Calculated properties

PdAu2 (R-3m), (11-20) surface, 4.3 Å film / r²SCAN / surface energy: 1.3 J/m²
N3 Y2 Zr2 (C2/m), (0 0 1) surface plane, thickness t = 16.6 Å / GAM (remark: doubtful: it includes the strain energy of another functional's geometry) / surface energy: 1.7 J/m²
Cu2HfS3 (C2/m), (110) surface, 3.6 Å film / LDA (remark: doubtful: it includes the strain energy of another functional's geometry) / surface energy: 0.7 J/m²
Ag1 Bi2 Cu1 In2 (F222), (1 1 0) surface plane, thickness t = 9.7 Å / LDA (remark: doubtful: it includes the strain energy of another functional's geometry) / surface energy: 0.5 J/m²
Ca1 Cu2 Si1 (R-3m), (11-20) surface plane, thickness t = 6.1 Å / MS0 (remark: doubtful: it includes the strain energy of another functional's geometry) / surface energy: 1.2 J/m²
Pd1 Ta5 (Cmmm), (1 0 0) surface plane, thickness t = 6.9 Å / GGA-PBEsol / surface energy: 2.5 J/m²
Al1 Nb1 O4 (P2/c), (0 0 1) surface plane, thickness t = 7.3 Å / r²SCAN / surface energy: 1.6 J/m²
Ag1 Al1 O2 (I-42d), (1 1 0) surface plane, thickness t = 8.7 Å / MACE-MPA-0 (machine-learned potential) / surface energy: 1.2 J/m²
C1 Te1 Y3 (Cmcm), (1 1 0) surface plane, thickness t = 14.6 Å / r2SCAN+SOC (remark: doubtful: it includes the strain energy of another functional's geometry) / surface energy: 1.2 J/m²
Hg3ZnTe4 (R3m), (11-20) surface, 4.5 Å film / N12 (remark: doubtful: it includes the strain energy of another functional's geometry) / surface energy: 0.0 J/m²
Ge2 In3 Ru1 Y3 (P-62m), (10-10) surface plane, thickness t = 12.5 Å / r²SCAN / surface energy: 1.1 J/m²
Cd1 Hg3 Mg1 S5 (R3m), (11-20) surface plane, thickness t = 6.2 Å / HSE06 / surface energy: 0.3 J/m²
Al7 Zn2 (P-31m), (10-10) surface plane, thickness t = 16.9 Å / LDA (remark: doubtful: it includes the strain energy of another functional's geometry) / surface energy: 1.0 J/m²
Ca2 In3 (Fdd2), (1 0 0) surface plane, thickness t = 10.8 Å / GGA-PBEsol / surface energy: 0.8 J/m²
As4 B1 Ga2 In1 (R3m), (11-20) surface plane, thickness t = 3.9 Å / r2SCAN+D3(BJ) (remark: doubtful: it includes the strain energy of another functional's geometry) / surface energy: 0.5 J/m²
Al4 Si1 (I4/m), (1 0 0) surface plane, thickness t = 12.5 Å / LDA (remark: doubtful: it includes the strain energy of another functional's geometry) / surface energy: 1.1 J/m²